DFT results

compound	system	functional	remark	result
the reactant complex of the gas-phase reaction MoO2Br2 + Si(OH)(OSiH3)3 → MoO2(OSi(OSiH3)3)Br + HBr	singlet; second reactant: a molecular model of a lone silanol; surface modeled: silica	ωB97X-D3(BJ)	-	length of the Mo–Br bond that is cleaved in the reaction 2.43 angstrom; Mayer bond index of the Mo-Br bond that the reaction cleaves 0.97; length of the H–O bond that is cleaved in the reaction 0.96 angstrom; Mayer bond index of the H-O bond that the reaction cleaves 0.90; molybdenum–oxygen distance for the bond that the reaction forms 2.43 angstrom; Mayer bond index of the Mo-O bond that the reaction creates 0.19
anatase TiO$_2$ co-doped with 1 La substituting for Ti and 1 interstitial H per 8 formula units	most stable arrangement identified, cell fully relaxed at 0 GPa	HSE06 on r²SCAN+rVV10 geometries	the same calculation in r2SCAN+rVV10 missed its lab check; the rutile cell is partly reconstructed; these methods wrongly put other TiO2 phases below rutile	relative energy (rutile = 0) -57.1 meV per formula unit